Q: What does HSE12s give for the (100) face of monoclinic Ag₂W₅ (C2/m) (9.2 Å thick film)?
A: The work function φ is 4.3 eV.

Q: What does r²SCAN give for the (001) face of monoclinic Sn₄Pt₃ (C2/m) (10.8 Å thick film)?
A: The work function φ is 4.6 eV.

Q: What does r²SCAN give for the (10-11) face of hexagonal Mg₃Ca (P6₃/mmc) (11.8 Å thick film)?
A: The work function φ is 3.5 eV.

Q: What does LDA give for a 2D sheet of monoclinic Mo₂W₂NbS₁₀ (Cm) (1 ML)?
A: The work function φ is 6.1 eV.

Task: estimate the HISS result for the (001) face of tetragonal CrTa₂ (I4/mmm) (19.3 Å thick film).
Answer: work function φ 4.2 eV

Q: What does r²SCAN give for the (100) face of tetragonal NiRhP (P4/nmm) (3.5 Å thick film)?
A: The work function φ is 4.8 eV.

Q: What does r²SCAN give for the (110) face of cubic InCuPtHf (F-43m) (4.6 Å thick film)?
A: The work function φ is 4.3 eV.

Q: What does r²SCAN give for the (10-11) face of rhombohedral Ir₄Ru (R-3m) (4.7 Å thick film)?
A: The work function φ is 5.4 eV.

Q: What does r²SCAN give for the (100) surface of NbRh (Pmma) (6.8 Å film)?
A: The work function φ is 4.5 eV.

Task: estimate the HSE result for the (10-10) face of hexagonal GaY₆As₂ (P-62m) (20.3 Å thick film).
Answer: work function φ 2.9 eV

Q: What does HSE give for the (110) face of tetragonal Ga₃FeSc₄ (P4/mmm) (6.8 Å thick film) (remark: doubtful)?
A: The work function φ is 4.0 eV.

Task: estimate the r2SCAN+rVV10 result for the (11-20) face of rhombohedral CoAuO₂ (R-3m) (7.2 Å thick film).
Answer: work function φ 5.0 eV

Task: estimate the GGA-PBEsol result for the (010) face of orthorhombic Cu₂CoSc₃ (Cmmm) (20.2 Å thick film).
Answer: work function φ 3.6 eV

Q: What does vdW-DF3-opt2 give for the (100) face of tetragonal CuAgLaGe₂ (I-4m2) (6.4 Å thick film)?
A: The work function φ is 4.2 eV.

Task: estimate the HISS result for the (100) surface of Y5Bi4Se (I4/m) (9.7 Å film).
Answer: work function φ 3.4 eV

Task: estimate the HISS result for the (100) face of tetragonal Zn₂Rh₂Y (P4/mbm) (10.8 Å thick film).
Answer: work function φ 4.4 eV

Q: What does BLYP give for the (101) face of tetragonal Al₃Ru₂ (I4/mmm) (6.0 Å thick film)?
A: The work function φ is 3.5 eV.

Q: What does GGA-PBEsol give for the (110) face of tetragonal Mo₂WTa₃ (P4/mmm) (9.0 Å thick film)?
A: The work function φ is 4.7 eV.

Q: What does r2SCAN+SOC give for the (10-11) surface of Ca4Pd2Au (R-3m) (12.7 Å film)?
A: The work function φ is 2.7 eV.

Q: What does LDA give for the (10-10) face of hexagonal RhMn₅ (P-62m) (11.3 Å thick film) (remark: doubtful: the cells may be in different spin or electronic states, so their differences needn't come from the stated change)?
A: The work function φ is 4.6 eV.

Task: estimate the HSE12s result for the (100) face of monoclinic Zn₅Ir₂La₅ (C2/m) (5.7 Å thick film).
Answer: work function φ 2.6 eV

Q: What does optB88-vdW give for the (001) face of monoclinic Zn₃Ag₂Au₆ (C2/m) (10.3 Å thick film)?
A: The work function φ is 4.9 eV.

Q: What does GGA-PBEsol give for a slab model of the (100) surface of Cu₂SrAs₂ (roughly 11 angstroms thick, using the ordered phase's crystallographic axes)?
A: The work function φ is 3.9 eV.

Q: What does LDA+SOC give for the (001) surface of Mg4Co (C2/c) (11.7 Å film) (remark: doubtful)?
A: The work function φ is 3.4 eV.